formula; space group; system; functional; remark; result
Mg4In3Ga2; C2/m; neutral vacancy on the In sublattice (next to 3 Ga, 2 In and 7 Mg), 36 atoms per supercell; r2SCAN+SOC; -; N(E) within ~0.4 eV of E_F 0.369 states/eV per atom
VMo8; I4/mmm; neutral vacancy on the Mo sublattice (next to 8 Mo), 27-atom simulation cell, Mo-rich chemical potentials; PBEsol; -; ΔE_f 3.2 eV
YAuCuIn; F-43m; (110) slab, thickness t = 9.5 Å; r2SCAN; -; N(E) within ~0.2 eV of E_F 0.554 states/eV per atom
Rb3Bi; -; (110) film, about 10 Å thick; PBEsol+D3(BJ); -; work function 2.6 eV
Mg2InCr3S8; R-3m; -; PBEsol; not the ground state; largest atomic spin magnetic moment 2.776 μ_B
ordered Hf0.75Ti0.25As; P3m1; (11-20) slab, thickness t = 5.6 Å; r2SCAN; -; N(E) within ~0.2 eV of E_F 0.425 states/eV per atom
MoFe2Al; Fm-3m; -; LDA; not the ground state; "N(E) within ~0.2 eV of E_F 1.074 states/eV per atom; average electron speed at the Fermi level 1.747 10⁵ m/s; spin polarization around the Fermi energy 58.18 %; largest atomic spin magnetic moment 0.366 μ_B"
KErTe2; R-3m; (11-20) surface, 4.4 Å film; PBEsol; -; "mean nearest-neighbor separation 3.069 angstrom; slab thickness between the outermost nuclei 2.639 angstrom; shortest interatomic distance d_min 2.924 angstrom"
B2 PdCu; Pm-3m; Hf substituting for Pd, 1 in 16; r2SCAN+D3(BJ)+SOC; doubtful: the average over energy may be far from the value at the Fermi level itself, and can even change the other way; N(E) within ~0.4 eV of E_F 0.387 states/eV per atom
MnGaGe; P4/nmm; Pb on the Ga site, substituted fraction x = 1/8; r2SCAN+rVV10; -; "N(E) within ~0.4 eV of E_F 0.444 states/eV per atom; spin polarization around the Fermi energy -27.09 %; largest atomic spin magnetic moment 3.532 μ_B"
PdFeOTe; P4/nmm; -; PBEsol; -; "cell length a 3.871 angstrom; length of lattice vector c 8.282 angstrom; volumetric mass density 8.184 g cm⁻³; mean nearest-neighbor separation 2.332 angstrom; shortest interatomic distance d_min 1.937 angstrom"
Ba2PtSi; R3m; -; r2SCAN-L; -; "N(E) within ~0.2 eV of E_F 0.735 states/eV per atom; average electron speed at the Fermi level 2.746 10⁵ m/s"
Co2ZrSi2; I4/mmm; Sr substituting for Zr, 1 in 5; SevenNet-0 (machine-learned potential); -; substitutional energy 2.0 eV
H2MnPO5; C2/c; N substituting for O (next to 1 P), 1 in 20; HSE12; not the ground state; "calculated widest DOS gap near the Fermi level E_F 3.085 eV; calculated E_gap (HOMO-LUMO) 3.085 eV; net spin magnetization integrated over the cell 15 μ_B; largest atomic spin magnetic moment 3.505 μ_B"
Au3Ag3Al2; P-62m; (10-10) slab, thickness t = 6.3 Å; r2SCAN; -; calculated band gap E_g 0.0 eV
ordered Ba0.5Sr0.25Ca0.25Se; P2/m; -; r2SCAN-L; doubtful; conduction-band effective mass 0.43 m₀
TaNi7As2; I4/mmm; (100) slab, thickness t = 7.3 Å; SOGGA; -; work function 4.6 eV
Rh5Co; P-3m1; (10-10) surface, 6.9 Å film; r2SCAN+rVV10; doubtful; calculated band gap E_g 0.0 eV
SnGeO4; C2/m; (001) surface, 14.8 Å film; HSE06; -; ionisation energy 9.5 eV
USeTe; Pnma; -; SCAN+rVV10; -; "N(E) within ~0.4 eV of E_F 2.086 states/eV per atom; spin polarization around the Fermi energy 97.13 %; largest atomic spin magnetic moment 2.244 μ_B"
Rb3Na2AuSb2; R-3m; (11-20) slab, thickness t = 11.5 Å; HISS; -; calculated lowest direct bandgap 1.134 eV
high-temperature hexagonal BaAl2O4; -; Fe on the Al site, 8.33% Fe-doped; PBEsol; -; "net spin magnetization integrated over the cell 5 μ_B; largest atomic spin magnetic moment 3.782 μ_B"
ordered ZnS0.5Se0.5; Pmm2; P on the S site (site 1 of 3), substituted fraction x = 1/6; HSE06; doubtful: it includes the strain energy of another functional's geometry; substitutional energy 2.9 eV
H6Cu3NiO6Cl2; R-3m; neutral O interstitial, 36-atom cell; r2SCAN+rVV10; -; "net spin magnetization integrated over the cell 10 μ_B; largest atomic spin magnetic moment 1.706 μ_B"